When LaTi3O7 (P2_1/m, monoclinic) is calculated with HSE, the clamped-ion dielectric permittivity ε(∞) is 6.02, the refractive index is 2.45, the refractive index anisotropy (Δn) is 0.350, the sub-bandgap reflectance is 0.177 and the electronic polarizability α_e is 19.7 Å³ per formula unit.
When PdGeS3 (C2/m, monoclinic) is calculated with HSE, the clamped-ion dielectric permittivity ε(∞) is 6.47, the refractive index is 2.54, the refractive index anisotropy (Δn) is 0.702, the sub-bandgap reflectance is 0.190 and the electronic polarizability α_e is 16.5 Å³ per formula unit.
We ran r²SCAN on GeSe (R3m, rhombohedral) and found that its clamped-ion dielectric permittivity ε(∞) is 20.2, its phonon contribution to the static permittivity is 19.1, its refractive index is 4.49, its refractive index anisotropy (Δn) is 0.233, its sub-bandgap reflectance is 0.404 and its electronic polarizability α_e is 9.84 Å³ per formula unit. When GeSe (Pnma) is measured, the refractive index is 4.25 (at 589 nm).
When BaMoO3 (Cm, monoclinic) is calculated with r2SCAN+U and HSE06 (remark: has imaginary modes), the clamped-ion dielectric permittivity ε(∞) is 8.10, the refractive index is 2.85, the refractive index anisotropy (Δn) is 0.794, the sub-bandgap reflectance is 0.230, the electronic polarizability α_e is 12.2 Å³ per formula unit and the highest polar LO phonon frequency is 695 1/cm.
When LaBiO3 (R3c, rhombohedral) is calculated with HSE, the clamped-ion dielectric permittivity ε(∞) is 4.78, the refractive index is 2.19, the refractive index anisotropy (Δn) is 0.044, the sub-bandgap reflectance is 0.139 and the electronic polarizability α_e is 11.4 Å³ per formula unit.
When PbS2 (I4/mcm) is calculated with HSE, the clamped-ion dielectric permittivity ε(∞) is 10.7, the refractive index is 3.27, the refractive index anisotropy (Δn) is 0.152, the sub-bandgap reflectance is 0.282 and the electronic polarizability α_e is 13.0 Å³ per formula unit.
When PbTi2O6 (C2/m, monoclinic) is calculated with r²SCAN, the clamped-ion dielectric permittivity ε(∞) is 6.50, the phonon contribution to the static permittivity is 26.9, the refractive index is 2.55, the refractive index anisotropy (Δn) is 0.195, the sub-bandgap reflectance is 0.191 and the electronic polarizability α_e is 16.8 Å³ per formula unit.
We ran HSE on Sr4GaRuO8 (Cmmm, orthorhombic) and found that its clamped-ion dielectric permittivity ε(∞) is 4.39, its refractive index is 2.10, its refractive index anisotropy (Δn) is 0.072, its sub-bandgap reflectance is 0.125 and its electronic polarizability α_e is 24.1 Å³ per formula unit.
We ran r²SCAN on Ti3O3N2 (Cmcm, orthorhombic) and found that its clamped-ion dielectric permittivity ε(∞) is 7.73, its phonon contribution to the static permittivity is 31.9, its refractive index is 2.78, its refractive index anisotropy (Δn) is 0.449, its sub-bandgap reflectance is 0.222 and its electronic polarizability α_e is 15.1 Å³ per formula unit.
We ran HSE on LaYCu2O2Se2 (P4mm) and found that its clamped-ion dielectric permittivity ε(∞) is 6.51, its refractive index is 2.55, its refractive index anisotropy (Δn) is 0.186, its sub-bandgap reflectance is 0.191 and its electronic polarizability α_e is 21.3 Å³ per formula unit.
When Ga2V4O9 (C2/c, monoclinic) is calculated with r2SCAN+U and HSE06, the clamped-ion dielectric permittivity ε(∞) is 4.95, the phonon contribution to the static permittivity is 11.4, the refractive index is 2.23, the refractive index anisotropy (Δn) is 0.097, the sub-bandgap reflectance is 0.144 and the electronic polarizability α_e is 20.4 Å³ per formula unit.
When Hg3BeTe4 (I-42m, tetragonal) is calculated with r2SCAN and r2SCAN+rVV10, the clamped-ion dielectric permittivity ε(∞) is 11.6, the phonon contribution to the static permittivity is 7.59, the refractive index is 3.41, the refractive index anisotropy (Δn) is 0.088, the sub-bandgap reflectance is 0.299 and the electronic polarizability α_e is 46.2 Å³ per formula unit.
We ran HSE on CuPtF6 (P-1, triclinic) and found that its clamped-ion dielectric permittivity ε(∞) is 2.95, its refractive index is 1.72, its refractive index anisotropy (Δn) is 0.048, its sub-bandgap reflectance is 0.070 and its electronic polarizability α_e is 9.09 Å³ per formula unit.
When SbSeS5 (P1) is calculated with HSE, the clamped-ion dielectric permittivity ε(∞) is 5.31, the refractive index is 2.30, the refractive index anisotropy (Δn) is 0.240, the sub-bandgap reflectance is 0.156 and the electronic polarizability α_e is 27.9 Å³ per formula unit.
When SrAl4O7 (Pmn21) is calculated with r²SCAN, the clamped-ion dielectric permittivity ε(∞) is 2.67, the phonon contribution to the static permittivity is 8.58, the refractive index is 1.63, the refractive index anisotropy (Δn) is 0.010, the sub-bandgap reflectance is 0.058 and the electronic polarizability α_e is 13.6 Å³ per formula unit. When SrAl4O7 (C2/c) is measured, the refractive index is 1.614 (at 589 nm, least principal value).
We ran HSE on Zn4MnTe4Se (I-4, tetragonal) and found that its clamped-ion dielectric permittivity ε(∞) is 6.89, its refractive index is 2.63, its refractive index anisotropy (Δn) is 0.001, its sub-bandgap reflectance is 0.201 and its electronic polarizability α_e is 43.4 Å³ per formula unit.